formula & method & remark & electronic reaction energy [eV] & reaction free energy with each gas at 1 bar (200 °C) [eV] & reaction free energy with each gas at 1 bar (300 °C) [eV] & reaction free energy with each gas at 1 bar (400 °C) [eV] \\
\hline
the reaction 1/2 [RuF5]2(g) + 5/3 SiH3CH3(g) → Ru(s) + 5/3 SiF3CH3(g) + 5/2 H2(g) & rev-vdW-DF2 & this method missed its lab check, putting depositions too far uphill & -10.32 & -11.46 & -11.68 & -11.90 \\
reaction Mo(CH2CHCH2)Cp(CO)2(g) + 5 NH3(g) → Mo(s) + CH2CCH2(g) + 5 HCN(g) + 2 CO(g) + 8 H2(g) & rev-vdW-DF2 & this method missed its lab check, putting depositions too far uphill & 13.77 & 5.03 & 3.64 & 2.23 \\